DFT results

Within RPBE//r2SCAN+rVV10, the reaction Al* + 3 F* + Hhfac(g) → Al vacancy + AlF2(hfac)(g) + HF(g) at a top Al atom (originally bonded to 3 O and 3 F) on (0001) surface of fluorinated α-Al2O3, 15.3 F atoms/nm² (1.37 nm² surface cell) (remark: r2SCAN+rVV10 missed its lab check on which materials etch) is found to have an energy of the overall reaction per atom removed of 1.80 eV.